First-principles data

We ran r2SCAN+rVV10 on tetragonal Th$_2$CAs (I-42d) and found that its rigidity modulus is 59 GPa and its modulus of elasticity in tension is 151 GPa. When tetragonal BaZrO$_3$ (I4/mcm) is calculated with the study of doping limits (r2SCAN, against HSE06's band edges), the p-type doping limit above the VBM is 0.89 eV and the n-type Fermi-level limit below E$_C$ is -0.67 eV. When monoclinic TiTaVCo$_3$Sn$_2$Bi (Cm) is calculated with r²SCAN, the cell volume per atom is 17 Å³ per atom. We ran r²SCAN on rhombohedral LuCuO$_2$ (R-3m) and found that its energy of the lowest opposite-spin conduction state above the conduction band minimum is 0.00 eV, its energy separation to the next conduction band at the CBM is 3.07 eV, its minimum splitting between the top two valence bands near the VBM is 0.29 eV, its hole effective mass in the lightest direction is 2.01 m_0, its effective hole mass m$_h$* along the direction of largest mass is 7.20 m_0 and its absolute VBM offset between spin channels is 0.00 eV.